First-principles data

compound  symmetry  system  method  remark  result
wurtzite gallium nitride  -  defect pair of an aluminum-for-gallium substitution and the gallium vacancy, charge -1, spin 1, about C1 symmetry, nucleus: Ga with 4 N at 1.92 to 1.95 Å, 1.93 Å from the atom with the most spin  r²SCAN on HSE06 geometries  -  ⁶⁹Ga quadrupole coupling constant -13.0 MHz; Voronoi spin population of the atom -0.005 electrons
beta-gallium(III) oxide  -  defect pair of a nitrogen-for-oxygen substitution and a hydrogen interstitial, charge +1, spin 1/2, on the O site with 3 Ga at a mean 1.87 Å, about C1 symmetry, nucleus: Ga with 3 O at 1.80 to 1.94 Å and 1 N at 1.87 Å, 1.87 Å from the atom with the most spin  DFT-HSE06  this charge is never the stable one  ⁶⁹Ga quadrupole coupling constant 43.3 MHz; EFG asymmetry parameter η 0.28; Voronoi spin population of the atom -0.001 electrons; integrated s spin density inside the atomic PAW sphere -0.008 electrons; p-projected spin magnetization within the atom's PAW sphere -0.010 electrons; atomic d spin population ρd (PAW sphere) 0.010 electrons
IGZO  P2/m  defect pair of a lithium-for-zinc substitution and a nitrogen-for-oxygen substitution, Ga and Zn ordered in rows, charge -1, spin 1/2, on the O site with 2 Ga and 2 Zn at a mean 2.03 Å, about Cs symmetry, nucleus: Ga with 4 O at 1.88 to 2.09 Å and 1 N at 1.90 Å, 1.9 Å from the atom with the most spin, mean of 2 alike  DD-PBE0 on HSE06 geometries  -  ⁶⁹Ga quadrupole coupling constant -22.0 MHz; Voronoi spin population of the atom -0.007 electrons